Relaxed structures from a DFT study of Be on In's site at the In core of the Lomer edge dislocation in InP (F-43m)

They can include metastable forms and reference structures, such as a clean host or a free molecule. Learned potentials proposed many of the starting structures, and made any amorphous part.

The defect in the dipole's cell (BeIn279P280, charge +3), relaxed in r2SCAN:
560
Lattice="20.6708 -20.9767 -2.0937 20.6722 20.9767 2.0832 0 0 16.707" pbc="T T T"
P 11.022 -5.424 -0.25
In 20.701 -18.756 -0.003
P 22.865 -17.252 -0.006
P 18.729 -17.204 -0.005
In 21.262 -12.77 -0.005
In 25.401 -12.798 -0.007
In 17.207 -12.649 -0.002
In 13.132 -12.457 -0.003
P 23.349 -11.263 -0.007
P 27.553 -11.338 -0.007
P 19.28 -11.2 -0.005
P 11.022 -11.106 0
P 15.229 -11.1 -0.001
In 9.01 -6.9 -0.04
In 13.034 -6.9 -0.041
In 17.192 -6.841 -0.006
In 21.204 -6.744 -0.006
In 25.358 -6.731 -0.007
In 29.583 -6.641 -0.007
In 33.805 -6.641 -0.008
P 6.954 -5.45 0.007
P 15.09 -5.45 0.005
P 19.116 -5.228 -0.005
P 23.231 -5.222 -0.006
P 27.412 -5.169 -0.007
P 35.975 -5.169 -0.009
P 31.694 -5.054 -0.007
In 9.121 -1.556 -0.025
In 12.923 -1.556 -0.026
In 1.546 -0.768 0.002
In 5.643 -0.841 0.009
In 16.401 -0.841 0.006
In 20.498 -0.769 -0.003
In 24.692 -0.733 -0.006
In 38.695 -0.732 -0.01
In 28.971 -0.644 -0.007
In 34.417 -0.644 -0.009
In 11.022 -4.274 1.976
P 20.226 -20.2 2.084
In 23.122 -15.775 2.083
In 19.001 -15.739 2.085
P 25.287 -14.315 2.077
P 21.11 -14.245 2.082
P 17.116 -14.078 2.086
In 19.294 -9.756 2.082
In 23.367 -9.76 2.082
In 27.549 -9.786 2.082
In 11.022 -9.7 2.082
In 15.199 -9.679 2.07
P 8.943 -8.295 2.058
P 13.1 -8.295 2.057
P 17.263 -8.253 2.083
P 25.449 -8.251 2.081
P 21.311 -8.221 2.081
P 29.62 -8.197 2.081
In 7.025 -4.049 2.1
In 15.019 -4.048 2.098
In 18.914 -3.774 2.087
In 23.024 -3.739 2.084
In 27.265 -3.657 2.082
In 36.122 -3.658 2.08
In 31.694 -3.503 2.081
P 5.257 -2.281 2.096
P 16.786 -2.281 2.094
P 20.88 -2.218 2.086
P 25.046 -2.202 2.083
P 38.341 -2.202 2.079
P 29.364 -2.111 2.081
P 34.023 -2.111 2.08
In 8.543 2.023 2.124
In 13.501 2.022 2.123
In 4.216 2.199 2.102
In 17.828 2.199 2.098
In 22.014 2.221 2.085
In 26.104 2.253 2.083
In 37.284 2.253 2.079
In 29.918 2.761 2.081
In 33.47 2.761 2.081
P 11.022 3.231 2.092
P 6.486 3.6 2.076
P 15.558 3.6 2.074
P 19.851 3.724 2.084
P 23.987 3.772 2.083
P 27.81 4.073 2.081
P 35.578 4.073 2.08
P 31.694 4.474 2.081
In 8.946 8.035 2.09
In 13.099 8.035 2.089
In 17.315 8.178 2.083
In 21.454 8.206 2.083
In 25.508 8.328 2.084
In 29.583 8.519 2.082
P 11.023 9.622 2.086
P 15.163 9.638 2.085
P 19.367 9.713 2.083
P 23.436 9.777 2.082
P 27.486 9.876 2.084
In 25.524 14.135 2.081
In 17.358 14.245 2.084
In 21.512 14.233 2.082
P 23.6 15.749 2.082
P 19.485 15.755 2.083
P 9.12 -2.653 2.175
P 12.923 -2.652 2.173
In 20.697 -18.754 4.173
P 22.858 -17.251 4.171
P 18.725 -17.201 4.174
In 21.26 -12.769 4.17
In 25.402 -12.804 4.17
In 17.199 -12.637 4.168
In 13.132 -12.45 4.171
P 23.35 -11.266 4.17
P 27.552 -11.34 4.169
P 19.278 -11.198 4.171
P 11.022 -11.095 4.17
P 15.222 -11.082 4.161
In 8.956 -6.939 4.172
In 13.088 -6.939 4.171
In 17.2 -6.84 4.172
In 21.212 -6.747 4.171
In 25.362 -6.732 4.17
In 29.584 -6.642 4.169
In 33.803 -6.642 4.168
P 11.022 -5.541 4.155
P 6.938 -5.448 4.186
P 15.105 -5.448 4.184
P 19.129 -5.232 4.174
P 23.238 -5.224 4.171
P 27.415 -5.17 4.17
P 35.972 -5.17 4.168
P 31.694 -5.054 4.169
In 9.657 -1.183 4.227
In 12.387 -1.183 4.227
In 1.553 -0.761 4.179
In 5.701 -0.84 4.187
In 16.343 -0.839 4.184
In 20.492 -0.762 4.175
In 24.694 -0.731 4.172
In 38.694 -0.731 4.168
In 28.972 -0.643 4.17
In 34.416 -0.643 4.168
P 7.925 0.62 4.183
P 14.119 0.62 4.182
P 3.747 0.746 4.178
P 18.297 0.746 4.174
P 22.489 0.776 4.172
P 26.702 0.833 4.171
P 36.686 0.834 4.167
P 30.578 1.381 4.17
P 32.81 1.382 4.17
In 11.022 4.842 4.187
In 6.663 5.111 4.17
In 15.382 5.111 4.168
In 19.594 5.201 4.173
In 23.715 5.237 4.173
In 27.697 5.505 4.17
In 35.691 5.505 4.169
In 31.694 5.824 4.17
P 8.92 6.457 4.174
P 13.124 6.457 4.173
P 17.428 6.661 4.168
P 21.606 6.731 4.171
P 25.6 6.898 4.172
P 29.588 7.134 4.171
P 33.799 7.134 4.17
In 11.023 11.187 4.175
In 15.168 11.191 4.173
In 19.35 11.216 4.172
In 23.421 11.221 4.169
In 27.517 11.297 4.155
P 17.268 12.725 4.172
P 25.452 12.724 4.169
P 13.096 12.779 4.174
P 21.405 12.756 4.17
In 19.693 17.237 4.173
In 23.802 17.203 4.175
P 21.836 18.759 4.174
P 27.494 9.895 6.247
P 20.226 -20.202 6.26
In 23.12 -15.774 6.258
In 18.994 -15.731 6.26
P 25.286 -14.314 6.263
P 21.108 -14.243 6.26
P 17.11 -14.065 6.261
In 19.299 -9.756 6.26
In 23.37 -9.762 6.258
In 27.55 -9.786 6.257
In 11.022 -9.707 6.263
In 15.218 -9.701 6.261
P 8.926 -8.329 6.263
P 13.118 -8.329 6.262
P 17.268 -8.255 6.261
P 25.451 -8.252 6.258
P 21.316 -8.222 6.259
P 29.621 -8.197 6.257
In 11.022 -4.141 6.263
In 7.041 -4.019 6.263
In 15.003 -4.019 6.262
In 18.919 -3.77 6.26
In 23.027 -3.739 6.259
In 27.267 -3.658 6.258
In 36.12 -3.658 6.256
In 31.694 -3.504 6.257
P 9.069 -2.597 6.263
P 12.975 -2.597 6.262
P 5.243 -2.282 6.264
P 16.801 -2.282 6.261
P 20.888 -2.217 6.26
P 25.049 -2.203 6.259
P 38.338 -2.203 6.255
P 29.366 -2.111 6.258
P 34.022 -2.111 6.256
In 8.508 2.039 6.263
In 13.536 2.039 6.262
In 4.206 2.195 6.265
In 17.839 2.195 6.261
In 22.019 2.222 6.261
In 26.107 2.254 6.26
In 37.281 2.255 6.256
In 29.918 2.762 6.259
In 33.469 2.762 6.258
P 11.022 3.222 6.262
P 6.461 3.619 6.264
P 15.583 3.618 6.262
P 19.858 3.725 6.261
P 23.991 3.775 6.262
P 27.811 4.075 6.26
P 35.576 4.076 6.259
P 31.694 4.476 6.26
In 8.944 8.031 6.263
In 13.101 8.031 6.262
In 17.314 8.173 6.26
In 21.456 8.207 6.259
In 25.517 8.339 6.254
In 29.584 8.527 6.255
P 11.023 9.618 6.262
P 15.164 9.636 6.261
P 19.366 9.711 6.26
P 23.438 9.779 6.258
In 25.516 14.136 6.259
In 17.355 14.244 6.261
In 21.504 14.23 6.259
P 23.587 15.745 6.261
P 19.478 15.753 6.26
In 20.7 -18.755 8.345
P 22.864 -17.252 8.347
P 18.728 -17.202 8.346
In 21.26 -12.769 8.348
In 25.4 -12.798 8.348
P 23.348 -11.262 8.349
P 27.552 -11.338 8.347
In 17.2 -6.841 8.35
In 21.212 -6.746 8.348
In 25.362 -6.732 8.347
In 29.584 -6.642 8.345
In 33.803 -6.642 8.344
P 6.938 -5.448 8.341
P 15.106 -5.448 8.339
P 19.129 -5.232 8.347
P 23.238 -5.224 8.347
P 27.415 -5.17 8.346
P 35.972 -5.17 8.344
P 31.694 -5.054 8.345
In 9.658 -1.183 8.299
In 12.387 -1.183 8.298
In 5.701 -0.84 8.341
In 16.343 -0.84 8.338
In 20.491 -0.762 8.346
In 24.693 -0.732 8.347
In 38.694 -0.732 8.343
In 28.971 -0.644 8.346
In 34.416 -0.644 8.345
P 7.926 0.62 8.343
P 14.118 0.62 8.342
P 18.297 0.745 8.347
P 22.489 0.775 8.348
P 26.702 0.832 8.348
P 36.686 0.833 8.344
P 30.578 1.38 8.346
P 32.81 1.38 8.346
In 11.022 4.842 8.338
In 19.596 5.203 8.348
In 23.722 5.245 8.348
In 27.699 5.51 8.347
In 35.689 5.511 8.345
In 31.694 5.831 8.346
P 21.608 6.733 8.349
P 25.606 6.911 8.347
P 29.589 7.142 8.347
P 33.799 7.143 8.345
In 11.023 11.186 8.349
In 15.166 11.19 8.349
In 19.347 11.214 8.348
In 23.417 11.221 8.347
In 27.497 11.275 8.347
P 17.265 12.724 8.349
P 25.448 12.722 8.347
P 13.095 12.779 8.35
P 21.4 12.755 8.348
In 19.689 17.238 8.349
In 23.797 17.207 8.348
P 21.829 18.759 8.348
In 17.199 -12.637 8.354
In 13.132 -12.45 8.353
P 19.278 -11.197 8.35
P 11.022 -11.095 8.355
P 15.222 -11.081 8.362
In 8.955 -6.939 8.354
In 13.088 -6.939 8.353
P 11.022 -5.541 8.37
In 1.553 -0.762 8.35
P 3.747 0.745 8.351
In 6.662 5.112 8.357
In 15.383 5.111 8.355
P 8.92 6.457 8.351
P 13.125 6.457 8.351
P 17.43 6.662 8.353
P 20.228 -20.198 10.436
In 23.124 -15.773 10.434
In 19.002 -15.739 10.435
P 25.289 -14.314 10.437
P 21.111 -14.245 10.436
P 17.116 -14.078 10.436
In 19.294 -9.756 10.439
In 23.366 -9.758 10.437
In 27.549 -9.785 10.435
In 11.022 -9.7 10.443
P 17.263 -8.253 10.439
P 25.449 -8.251 10.436
P 21.31 -8.219 10.438
P 29.62 -8.196 10.434
In 7.026 -4.048 10.427
In 15.019 -4.048 10.425
In 18.914 -3.774 10.433
In 23.024 -3.74 10.435
In 27.265 -3.658 10.434
In 36.122 -3.658 10.433
In 31.694 -3.504 10.434
P 9.121 -2.652 10.352
P 12.923 -2.653 10.351
P 5.258 -2.281 10.431
P 16.787 -2.281 10.428
P 20.88 -2.218 10.434
P 25.046 -2.203 10.436
P 38.341 -2.203 10.432
P 29.365 -2.112 10.435
P 34.023 -2.112 10.433
In 8.543 2.023 10.402
In 13.501 2.023 10.4
In 4.216 2.199 10.427
In 17.829 2.199 10.423
In 22.015 2.222 10.433
In 26.105 2.254 10.435
In 37.283 2.254 10.431
In 29.918 2.762 10.433
In 33.47 2.762 10.433
P 11.022 3.232 10.432
P 15.558 3.6 10.449
P 19.851 3.725 10.437
P 23.988 3.774 10.434
P 27.81 4.075 10.433
P 35.577 4.075 10.432
P 31.694 4.476 10.432
In 8.946 8.036 10.436
In 13.1 8.035 10.435
In 17.316 8.179 10.439
In 21.456 8.208 10.437
In 25.517 8.34 10.44
In 29.584 8.527 10.437
P 11.023 9.622 10.438
P 15.164 9.638 10.438
P 19.368 9.714 10.439
P 23.438 9.779 10.437
P 27.494 9.895 10.447
In 25.517 14.136 10.436
In 17.354 14.244 10.438
In 21.505 14.23 10.437
P 23.587 15.745 10.434
P 19.478 15.753 10.437
In 15.199 -9.679 10.453
P 8.943 -8.295 10.469
P 13.1 -8.295 10.468
In 11.022 -4.275 10.55
P 6.486 3.601 10.451
In 20.703 -18.755 12.525
P 18.73 -17.203 12.525
P 22.867 -17.25 12.524
In 21.263 -12.77 12.525
In 25.402 -12.797 12.524
In 17.208 -12.649 12.524
In 13.132 -12.457 12.527
P 23.349 -11.262 12.524
P 27.554 -11.338 12.523
P 19.28 -11.2 12.526
P 11.022 -11.106 12.525
P 15.229 -11.1 12.524
In 17.192 -6.842 12.528
In 21.203 -6.743 12.526
In 25.358 -6.731 12.524
In 29.583 -6.641 12.523
In 33.805 -6.641 12.522
P 6.954 -5.45 12.52
P 15.09 -5.451 12.518
P 19.116 -5.227 12.526
P 23.231 -5.222 12.525
P 27.412 -5.169 12.523
P 35.975 -5.17 12.522
P 31.694 -5.054 12.522
In 1.546 -0.768 12.527
In 5.643 -0.841 12.518
In 16.401 -0.841 12.516
In 20.499 -0.768 12.523
In 24.692 -0.732 12.524
In 38.695 -0.732 12.52
In 28.971 -0.644 12.523
In 34.417 -0.643 12.521
P 7.971 0.622 12.536
P 14.073 0.622 12.535
P 3.735 0.768 12.529
P 18.309 0.768 12.525
P 22.487 0.778 12.524
P 26.7 0.833 12.524
P 36.688 0.833 12.52
P 30.577 1.381 12.522
P 32.81 1.381 12.521
In 11.022 4.854 12.513
In 6.668 5.119 12.527
In 15.377 5.118 12.525
In 19.591 5.203 12.524
In 23.714 5.237 12.523
In 27.696 5.505 12.522
In 35.691 5.505 12.521
In 31.694 5.824 12.521
P 8.922 6.464 12.527
P 13.123 6.463 12.526
P 17.427 6.663 12.528
P 21.605 6.731 12.525
P 25.599 6.898 12.522
P 29.588 7.134 12.522
P 33.799 7.134 12.521
In 11.023 11.189 12.527
In 15.167 11.192 12.527
In 19.351 11.218 12.527
In 23.422 11.221 12.526
In 27.517 11.297 12.538
P 17.267 12.726 12.527
P 25.453 12.724 12.525
P 13.096 12.781 12.527
P 21.406 12.757 12.527
In 19.693 17.237 12.524
In 23.802 17.202 12.521
P 21.836 18.759 12.522
In 9.01 -6.9 12.566
In 13.034 -6.9 12.565
In 9.123 -1.555 12.552
In 12.922 -1.556 12.55
P 11.022 -5.424 12.776
P 20.229 -20.199 14.613
In 23.125 -15.774 14.614
In 19.001 -15.738 14.614
P 25.289 -14.314 14.61
P 21.111 -14.245 14.613
P 17.116 -14.077 14.615
In 19.298 -9.756 14.614
In 23.367 -9.759 14.612
In 27.55 -9.785 14.612
In 11.022 -9.714 14.616
In 15.222 -9.71 14.615
P 8.921 -8.345 14.617
P 13.123 -8.345 14.616
P 17.266 -8.255 14.615
P 25.449 -8.25 14.612
P 21.312 -8.22 14.613
P 29.62 -8.196 14.611
Be 11.022 -4.279 14.617
In 7.087 -4.073 14.617
In 14.958 -4.073 14.615
In 18.876 -3.775 14.614
In 23.008 -3.739 14.613
In 27.259 -3.657 14.612
In 36.128 -3.658 14.61
In 31.694 -3.504 14.611
P 9.371 -2.91 14.617
P 12.673 -2.91 14.615
P 5.326 -2.29 14.617
P 16.718 -2.29 14.614
P 20.851 -2.223 14.613
P 25.034 -2.204 14.612
P 38.353 -2.204 14.609
P 29.361 -2.112 14.611
P 34.027 -2.112 14.61
In 8.557 2.046 14.617
In 13.487 2.046 14.615
In 4.221 2.207 14.618
In 17.823 2.206 14.614
In 22.012 2.222 14.613
In 26.104 2.253 14.612
In 37.284 2.254 14.609
In 29.918 2.761 14.611
In 33.47 2.761 14.61
P 11.022 3.251 14.616
P 6.493 3.606 14.617
P 15.552 3.606 14.615
P 19.848 3.727 14.613
P 23.985 3.773 14.612
P 27.809 4.073 14.611
P 35.578 4.073 14.61
P 31.694 4.474 14.61
In 8.947 8.037 14.617
In 13.098 8.037 14.616
In 17.314 8.179 14.615
In 21.453 8.206 14.614
In 25.508 8.328 14.61
In 29.583 8.52 14.611
P 11.023 9.624 14.616
P 15.162 9.638 14.615
P 19.367 9.714 14.615
P 23.435 9.777 14.613
P 27.486 9.876 14.61
In 25.525 14.135 14.614
In 17.358 14.246 14.615
In 21.513 14.233 14.615
P 23.601 15.749 14.613
P 19.485 15.755 14.614
P 7.971 0.622 16.697
P 14.074 0.622 16.695
P 3.735 0.768 16.707
P 18.309 0.768 16.703
P 22.487 0.777 16.701
P 26.7 0.832 16.701
P 36.688 0.833 16.697
P 30.577 1.38 16.699
P 32.81 1.38 16.699
In 11.022 4.854 16.719
In 6.668 5.119 16.706
In 15.377 5.118 16.704
In 19.591 5.202 16.704
In 23.715 5.238 16.702
In 27.696 5.505 16.7
In 35.692 5.505 16.698
In 31.694 5.824 16.699
P 8.922 6.463 16.706
P 13.123 6.463 16.705
P 17.426 6.663 16.701
P 21.605 6.731 16.702
P 25.6 6.9 16.7
P 29.588 7.133 16.7
P 33.799 7.134 16.699
In 11.023 11.189 16.706
In 15.167 11.192 16.704
In 19.349 11.217 16.703
In 23.418 11.22 16.701
In 27.494 11.267 16.7
P 17.267 12.726 16.703
P 25.45 12.721 16.701
P 13.096 12.781 16.704
P 21.404 12.757 16.702
In 19.709 17.237 16.702
In 23.84 17.202 16.701
P 21.865 18.754 16.701
